At the HSE06 at r2SCAN's lattice level, a C-for-O substitution in corundum (Al2O3) (charge +3, C1 symmetry, local vibrational mode: the 2nd highest of 2, an asymmetric O-C-O stretch) (remark: its lab check passed, but had no case like this; may lie within the host's longitudinal optical band) shows a harmonic vibrational wavenumber of 987 1/cm. According to DFT (PBEsol), SrTiO3 (perovskite, 8 f.u. cell, 3 Zr in place of Ti) (one SQS realization, zero-stress geometry, s.g. P1) (remark: not checked against measurements) has a lowest optical phonon frequency ω(Γ) for the 40-atom cell with no LO-TO correction of 47 1/cm and a maximum optical phonon frequency at Γ (40-atom cell, LO–TO splitting neglected) of 816 1/cm. According to r2SCAN-D4/SMD//B3LYP-D4, the reaction of Si(NH2)(NHSiH3)3 with H3PO4 in aqueous solution to form SiH3(NH2) and Si(NH2)(NHSiH3)2(OP(O)(OH)2) (undissociated species, c = 1 mol/L, pure H2O as implicit solvent only) (remark: checked against only a few measurements) has a ΔrG(25 °C) of -65.7 kJ/mol. At the r2SCAN on PBEsol geometries level, randomly placed Al vacancies in Al3Zr [I4/mmm] (D023 structure, 12.0 per 100 lattice sites, or 16% of the Al sites) (remark: a cell changed shape, which a film might not allow; not fully relaxed) shows an electronic density of states at the Fermi energy, N(EF) of 0.43 states/(eV atom). According to ωB97M-V//ωB97X-D3(BJ), an intermediate of the gas-phase ligand exchange MoBr4 + Al(CH3)2Cl → MoBr3Cl + Al(CH3)2Br (triplet, with both the old and the new bonds) (remark: not checked against measurements) has a H − H(separated reactants) at 298 K of -73.4 kJ/mol. At the transition-state theory on optB88-vdW//r2SCAN+rVV10 level, TiCl4 adsorbed on a full inhibitor layer of acetylacetone (enol) (bound by Hacac → C5H7O2* + ½ H2; 2.5 per nm²), less one molecule per cell, on clean (0001) surface of ruthenium (A = 1.57 nm², P = 10 Pa) (remark: not checked against measurements; with estimated vibrations) shows a log10 θ_mol,eq (fractional, non-reactive) at 250 °C of -1.2. At the transition-state theory on rev-vdW-DF2//r2SCAN+rVV10 level, the reaction N-H* + Hf(OiPr)4 → N-Hf(OiPr)3* + iPrOH (Hf(OiPr)4 = tetraisopropoxohafnium) on a-Si3N4 with 4.3 NH2/nm² and 4.3 NH/nm² (A = 2.33 nm², P = 10 Pa) (remark: this method missed its lab check on sticking probabilities; its edge-sharing tetrahedra may be unusually reactive; one patch of a glass that a learned potential made; the slab has a lower form) shows an Arrhenius parameter Ea for the rate constant from the adsorbed state at 250 °C of 0.73 eV, a log10(k/s⁻¹) from the adsorbed state at 250 °C of 6.3, a log10(k_−1/s⁻¹) for the reverse step at 250 °C of 12.7 and a base-10 logarithm of the reactive sticking coefficient, 250 °C of -1.6. At the scalar-relativistic r2SCAN level, the Na–Xe pair (neutral atoms, isolated) (lowest electronic state found, unrestricted calculation) shows a ⟨S²⟩(R = 1.2 Å) of 0.75, a ⟨S²⟩(R = 1.3 Å) of 0.75, a ⟨S²⟩(R = 1.4 Å) of 0.75, a ⟨S²⟩(R = 1.5 Å) of 0.75, a ⟨S²⟩(R = 1.6 Å) of 0.75 and a ⟨S²⟩(R = 1.8 Å) of 0.75. According to r2SCAN-D4//ωB97X-D3(BJ), the gas-phase abstraction Al(CH3CH(CH3)O)(CH3)2 + CH3 → Al(CH3C(CH3)O)(CH3)2 + CH4 (remark: the same calculation in ωB97M-V missed its lab check on activation energies) has a doublet TS enthalpy relative to isolated reactants (T = 298 K) of 12.6 kJ/mol. At the ωB97M-V//ωB97X-D3(BJ) level, gaseous CrCl4 (name: chromium tetrachloride) shows a change in cation energy upon geometry optimization from the neutral structure of -0.20 eV and an energy change of the anion on relaxation from the neutral geometry of -0.74 eV. According to r2SCAN+rVV10, substitutional defect Y_W in an unsupported 2H-WS2 sheet one monolayer thick (remark: a further charge may be stable) has a preferred charge state when the Fermi level lies at the middle of the band gap of -1 e. At the r2SCAN+rVV10//rev-vdW-DF2 level, the reaction SiN* → N* + Si* on Si-terminated TaSi2(10-12) (remark: not checked against measurements; the surface itself rearranges) shows a ΔEr (each adsorbed species calculated separately) of 0.23 eV. According to ωB97M(2) with measured sublimation enthalpies, the reaction Rh(C2H4)2(acac)(g) → Rh(s) + 7/2 C2H4(g) + 2 CO(g) + 1/2 H2(g) (acac: acetylacetonate) (remark: the same calculation in ωB97M-V missed its lab check) has a reaction enthalpy ΔH at T = 298 K of 2.49 eV. At the HSE06 hybrid DFT level, an O vacancy near the interface of amorphous Al2O3 on amorphous InGaZnO4 (1.4 Å into the amorphous Al2O3 from interface 2, at a site bonded to 3 Al) (remark: one site in one model; one charge is only metastable; a nearby site is lower; a lower state of another sort isn't counted; not converged with the cell's size; a lower structure may be missing; this method missed its lab check; includes rebonding) shows a vertical defect level above the valence band edge of amorphous InGaZnO4, charge state +1 to +2 of 1.31 eV, an E(q = +2, geometry of q = +1) − E(q = +2, relaxed geometry) of 3.21 eV and a mass-weighted distortion ΔQ (+2/+1) of 13.8 amu^½ Å. According to r2SCAN + defect scattering theory, B on Si's site in PtSi [Pnma] (remark: not checked against measurements; the crystal distorts easily, so it may depend on the cell; may not be converged with the cell's size) has an average residual resistivity per at.% over crystal directions, dilute limit of 10.7 μΩ cm per at.%. At the HSE06 + Boltzmann transport with a constant mean free path level, Sn2ZnLu [#129] (at the r2SCAN equilibrium geometry) (remark: not checked against measurements) shows a transverse orbital magnetoresistance Δρ/ρ at Bλ = 100 T nm (averaged over three axes) of 3.2 %, a transverse orbital magnetoresistance Δρ/ρ at Bλ = 1000 T nm (averaged over three axes) of 69 %, an ordinary (orbital) longitudinal magnetoresistance averaged over three axes at a field–mean-free-path product of 100 T nm of 2.0 % and an ordinary (orbital) longitudinal magnetoresistance averaged over three axes at a field–mean-free-path product of 1000 T nm of 38 %.